[r2SCAN + Landauer transport] θ-CuAl2 (112)[1-10] symmetric tilt grain boundary with Ti replacing Cu, with 1.21 solute atoms per square nanometre (remark: this method missed its lab check on pure metals' clean boundaries; may include another fault beside the boundary; a lower structure may exist; may not be converged): additional specific resistance due to the solute = 0.205 fΩ m², area-specific resistance = 0.793 fΩ m², mean electron reflection probability = 44.1 %, G/A (Landauer) = 0.5562 ×10¹⁵ S/m²
[r2SCAN+SOC] CaZnSn [P63/mmc], r2SCAN structure: ballistic conductance per unit area across the (0001) plane = 0.0339 ×10¹⁵ S/m², ballistic conductance per unit area across the (10-10) plane = 0.0725 ×10¹⁵ S/m², ballistic conductance per unit area across the (11-20) plane = 0.0742 ×10¹⁵ S/m², ballistic conductance per unit area across the (10-11) plane = 0.0676 ×10¹⁵ S/m²
[LAK on r2SCAN geometries] low-density a-InGaZnO4 (ρ = 4.75 g/cm³), O atom (bonded to 2 Ga and 1 Zn at 1.83 to 1.99 Å), undefected host, quenched structure no. 3 (remark: such values missed their lab check; a learned potential made the glass): ¹⁷O C_Q = 4.97 MHz
[CCSD(T) with measured sublimation enthalpies] reaction Ru(acac)2(CO)2(g) + 18 O3(g) → Ru(s) + 12 CO2(g) + 7 H2(g) + 18 O2(g), acac: acetylacetonate: enthalpy change of the reaction at 298 K = -64.37 eV
[scalar-relativistic r2SCAN] an isolated pair of neutral As and Hg atoms, lowest electronic state found, relative to the separate atoms (remark: not checked against measurements): pair potential V(r) at r = 0.8 Å = 572.0 eV, pair potential V(r) at r = 0.9 Å = 353.8 eV, pair potential V(r) at r = 1 Å = 221.1 eV, pair potential V(r) at r = 1.1 Å = 138.4 eV, pair potential V(r) at r = 1.2 Å = 87.49 eV, pair potential V(r) at r = 1.3 Å = 55.85 eV
[r2SCAN] amorphous oxide of In and Ga in the atomic ratio 1:1, 16 O atoms (those within 4 Å of the defect) at an O vacancy holding one H (charge -1; as H on metal; the missing O was bonded to 3 In; nearest metals In at 1.7 Å, In at 1.9 Å, In at 2.4 Å, Ga at 3.4 Å and In at 3.4 Å) (remark: not checked against measurements; a learned potential made the glass; metals trap two of the electrons, and in HSE06 such forms are almost never as stable as charge +1; without the cell's charged background, about 0.2 eV higher per unit of positive charge): mean O 1s binding energy shift in the initial-state approximation, relative to the same atoms without the defect = -0.05 eV
[transition-state theory on r2SCAN+rVV10] a-SiO2 with a surface OH coverage of 4.1 per nm², reaction Mo(CO)6 → Mo(CO)5* + CO at a full inhibitor layer of butyl(dimethylamino)dimethylsilane (bound by SiMe2(nBu)(NMe2) + H* → SiC6H15* + C2H7N; 2.1 per nm²), 10 Pa gas pressure, 1.45 nm² cell (remark: not checked against measurements; one patch of a glass that a learned potential made; the slab has a lower form; with estimated vibrations): Arrhenius activation energy Ea with the adsorbed state as initial state, T = 250 °C = 1.66 eV, log10(A / s⁻¹) for the reaction from the adsorbed state at 250 °C = 12.1, common logarithm of the forward reaction rate coefficient (per second, from the adsorbed state) at 250 °C = -3.9, decadic logarithm of the reverse reaction rate constant, k in s⁻¹, at 250 °C = 8.4, log10 of the reactive sticking coefficient at 250 °C = -17.0
[HSE06 (relaxed in HSE06)] an O vacancy holding one H in amorphous In-Ga-Zn oxide (In:Ga:Zn = 1:4:1) (remark: a learned potential made the glass; not checked against measurements; leaves out levels buried in the valence band; some of its traps are shallow in r2SCAN, and may ionise in a larger cell): site-to-site spread (SD) of the occupied defect Kohn-Sham eigenvalue, charge state -1 = 0.42 eV
[r2SCAN+rVV10] Cu2O(100) surface bearing 5.6 bridging OH groups per nm², representing the native oxide of copper, reaction butanal → butanal* (bound by its C and its O), 1.43 nm² supercell: transition-state Bader charge of the reacting Cu atom = 0.55 e, transition-state Bader charge of the reacting C atom = 1.04 e
[PBE0-D3(BJ)//ωB97X-D3(BJ)] gaseous Ni(CO)3(SMe2), name: tricarbonyl(dimethyl sulfide)nickel (remark: not checked against measurements): VDE (fragmented anion, loosely held together) = 1.51 eV
[RPBE ΔSCF on r2SCAN+rVV10 geometries] uncovered (110) face of molybdenum, C atom (bonded to 3 C) of intact adsorbed Pt(MeCp)Me3, coverage 0.89 × 10¹⁴ cm⁻² (remark: not checked against measurements; partly dissociated, with a bond stretched by over 18%): core-level C 1s binding-energy shift (relative to C bonded to 3 C and Pt in gaseous Pt(MeCp)Me3, after adding the adsorbate-free surface's work function) = -2.16 eV
[rev-vdW-DF2//r2SCAN+rVV10] amorphous HfO2 with 6.7 OH per nm², tetrakis(dimethylamido)hafnium adsorbed on a full inhibitor layer of butylphosphonic acid (bound by BuPO3H2 + OH* → PC4H10O3* + H2O; 3.3 per nm²), less one molecule per cell,, 1.19 nm² cell (remark: not checked against measurements; one patch of a glass that a learned potential made): molecular E_ads, negative for exothermic adsorption = -0.86 eV
[LAK on r2SCAN geometries] amorphous In-Ga-Zn-O (In:Ga:Zn = 5:1:6), O atom (bonded to 2 In and 1 Zn; 3.16 Å from the defect) at an O vacancy holding one H (charge -1; as H on metal; the missing O was bonded to 1 In, 1 Ga and 2 Zn; nearest metals Zn at 2.0 Å, In at 2.1 Å, Zn at 2.3 Å, Ga at 2.4 Å and Zn at 2.9 Å) (remark: such values missed their lab check; a learned potential made the glass; it may ionize in a larger cell; metals trap two of the electrons, and in HSE06 such forms are almost never as stable as charge +1): ¹⁷O C_Q = 3.78 MHz
[CCSD(T)//ωB97X-D3(BJ)] the gas-phase dissociation OsO2Cl2 → OsOCl2 + O (remark: not checked against measurements; some of this molecule's thresholds have a large triples correction): energy required to break the bond at T = 0 K = 4.74 eV
[HSE06] zinc blende Si0.5Ge0.5, silicon vacancy, ordered phase of the alloy, minimum-energy defect configuration at each q (remark: not checked against measurements): defect relaxation volume in charge state +1 at EF = E_VBM = -6.7 Å³, relaxation volume of the defect with charge +1, electron chemical potential at the CBM = -9.5 Å³, minimum dE_f/dε over defect orientations for biaxial tensile strain in the (001) plane, q = +1, EF at the VBM = 14 meV/%, biaxial strain coefficient of the defect formation energy ((001) plane, tensile positive), highest value over all orientations, charge state +1, Fermi energy at the valence-band edge = 62 meV/%, dE_f/dε for uniaxial stress ∥ [110] (ε > 0 in tension, q = +1, EF = E_VBM, min. over orientations) = -24 meV/%, max ∂E_form/∂ε for [110] uniaxial stress, tension positive, maximum taken over orientations, charge state q = +1, εF = VBM = 38 meV/%
[optB88-vdW on rev-vdW-DF2 geometries] bare (101) surface of anatase TiO2, ordered monolayer of the phosphonic acid C2H7O3P (R-PO(OH)2 → RPO3H* + H*, R = ethyl, H* on a surface anion), coverage 2.58 molecules nm⁻², 1 per surface cell (remark: not checked against measurements): reaction energy per molecule relative to the uncoated surface and gas-phase molecules (negative = favorable) = -2.52 eV
[LC-ωPBE-D3(BJ)/SMD//B3LYP-D4] F⁻ attack on a SiH(GeH3)2-GeH3 cluster representing SiGe with Si–Ge bond rupture in aqueous medium, plus 3 explicit H2O, etchant conc. 1 M, proceeding associatively on a path other than the lowest found (remark: this method missed its lab check; rough, as a constrained structure stands in for a saddle; ωB97M-V's barriers for Ge and SiGe are far above those from measured etch rates): activation free energy at 25 °C (largest rise from the reactants or any earlier minimum) = 117.9 kJ/mol
[rev-vdW-DF2] the reaction AlH(N(CH3)3)* → AlH* + N(CH3)3* on Al-terminated Al3Ta(110): stretched Al-N bond length in the TS geometry (bond breaking) = 3.13 Å, magnitude of the imaginary frequency at the transition state in the rigid-slab approximation = 54 cm-1, ZPE(TS) − ZPE(reactant state) = -0.05 eV
[r2SCAN+rVV10//rev-vdW-DF2] reaction H2O* + F* → HF* + OH* on the Cu(111) surface (remark: not checked against measurements): surface reaction energy ΔE, each adsorbate in its own cell = 0.34 eV
[rev-vdW-DF2] a 5-atom W cluster on monolayer MoTe2, lowest form found, unreacted with the surface (remark: the same calculation in r2SCAN+rVV10 missed its lab check): E_form per atom (vs. bulk metal) = 3.41 eV, E_bind per atom, free-atom reference (positive = stable) = 5.32 eV
[ωB97M-V//ωB97X-D3(BJ)] homogeneous gas reaction in which RhCl(PF3) oxidatively adds CH4 to afford RhH(CH3)Cl(PF3) (remark: this method missed its lab check on activation energies): 298 K activation enthalpy for the singlet channel measured from the separated-reactant asymptote = 12.2 kJ/mol
[PBE0-D3(BJ)//ωB97X-D3(BJ)] unimolecular gas-phase decomposition of Ga(OAc)3 to Ga(OAc)2 + OAc (remark: not checked against measurements): energy required to break the bond at T = 0 K = 4.35 eV
[ωB97M-V//PBE0-D3(BJ)] the gas-phase reaction WCl(OH)5 → WCl(OH)4 + OH (remark: not checked against measurements): BDE_298 = 295.9 kJ/mol, reaction Gibbs energy, ΔrG, at T = 298 K and p = 1 bar = 249 kJ/mol, reaction Gibbs energy, ΔrG, at T = 500 K and p = 1 bar = 216 kJ/mol, reaction Gibbs energy, ΔrG, at T = 700 K and p = 1 bar = 184 kJ/mol
[ωB97X-D3(BJ)] gaseous SnMeF2⁻, singlet, anion of: difluoro(methyl)tin: Sn–C separation = 2.208 Å, distance from the tin centre to a ligand fluorine atom = 2.022 Å, angle between the Sn–C and Sn–F bonds = 92 deg, ∠F–Sn–F = 96 deg